DFT results

Crystal	Symmetry	Case	Theory	Remark	Result
surface reaction CH<sub>2</sub>CHC(O)CHCHCCH* + O* ⟶ CHCHC(O)CHCHCCH* + OH* on the Mo(110) slab	-	-	rev-vdW-DF2	this method missed its lab check	barrier height from the separately adsorbed reactants 1.45 eV
HCl-modified H-Si(111) (originally one H on each top Si, 0.9 HCl/nm² added)	-	recoil ejection of SiCl from the surface, 9.623 eV center-of-mass recoil of SiCl along the outward normal, with its Si atom 2.24 Å below the highest atom and 3 Si-Si bonds to the substrate, cell area 1.15 nm², T = 0 K, one trajectory	r²SCAN molecular dynamics	-	rise in potential energy 9.68 fs into the simulation 0.90 eV; rise in potential energy 20.16 fs into the simulation 2.76 eV; rise in potential energy 33.91 fs into the simulation 4.83 eV; rise in potential energy 49.29 fs into the simulation 6.16 eV; rise in potential energy 69.09 fs into the simulation 7.25 eV; rise in potential energy 93.29 fs into the simulation 7.79 eV
HfO<sub>2</sub>:Cr (18.8 cat%) in the monoclinic P21/c phase with compensating V_O on 4.69% of sites	-	σ = 0, single SQS configuration, Hf<sub>26</sub>Cr<sub>6</sub>O<sub>61</sub>	PBEsol	not checked against measurements	average ion-clamped dielectric constant ε<sub>∞</sub> 5.34
GaMe3 adsorbed on amorphous SiO2 with 4.1 Si-CH3 per nm²	-	adsorbed as the whole molecule, 0.69 per square nanometre	r²SCAN+rVV10	one small patch, and a learned potential made the glass; at best metastable, as a reacted form is lower in r2SCAN+rVV10	deformation energy of the surface 0.03 eV; deformation energy of the adsorbate 0.08 eV; adsorbate-surface interaction energy E<sub>int</sub> at the adsorbed geometry -0.71 eV; nonlocal vdW term of the adsorption energy -0.29 eV
β-Si<sub>3</sub>N<sub>4</sub>	P6<sub>3</sub>/m	titanium in an interstitial position, charge 0, spin 1, about Ci symmetry, nucleus: Si with 4 N at 1.73 to 1.74 Å, 3.47 Å from the atom with the most spin, mean of 2 alike, the higher in isotropic coupling's size of 2 such	HSE06	this charge is never the stable one	atomic spin population (Voronoi partitioning) 0.009 electrons; PAW-sphere s spin population of the atom 0.003 electrons; atomic p spin population ρ<sub>p</sub> (PAW sphere) 0.001 electrons; d-orbital spin population in the atom's PAW sphere 0.001 electrons
NiSi	Pnma	chlorine hopping between interstitial positions, in its stable configuration Cl displaces Si and occupies its site, along [010], where diffusion is fastest, HCl and H<sub>2</sub> partial pressures of 1 bar each, dilute limit assumed, compound formation neglected	RPBE + harmonic transition-state theory on rescaled r²SCAN geometries and vibrations	not checked against measurements; the small cell strains the interstitial, raising its energy; the small cell strains the saddle, raising its energy; one saddle of the network is mostly a move of host atoms, with an assumed prefactor; an unconverged hop may be higher; a lower path may have been missed; reaching this path from the most stable site may cost more	log10 permeability in atoms/(m·s) at 100 °C -76.7; log10 permeability in atoms/(m·s) at 400 °C -34.8; log10 permeability in atoms/(m·s) at 800 °C -15.3
two-atom system of uncharged K and Mn in free space	-	b = 0 trajectory on the lowest electronic state found, as a function of relative translational energy	scalar-relativistic r²SCAN	not checked against measurements	turning-point distance for a collision energy of 1 eV 2.303 Å; turning-point distance for a collision energy of 3 eV 1.889 Å; turning-point distance for a collision energy of 10 eV 1.503 Å; turning-point distance for a collision energy of 30 eV 1.214 Å; turning-point distance for a collision energy of 100 eV 0.919 Å; turning-point distance for a collision energy of 300 eV 0.697 Å
HfZrO4	P21	C on Zr's site, an ordered alloy	DD-RSH-CAM	the carriers may be the host's own; a charge may not be stable	most positive stable charge 4 e; q<sub>min</sub> (lowest stable charge state) -4 e